Computed values

Task: estimate the PBEsol result for AlGe$_2$Sb in I$\bar{4}$2d (+0.8% (001) biaxial strain).
Answer: energy relative to the unstrained cell 0.959 meV/atom and mean in-plane stress, positive in tension 0.724 GPa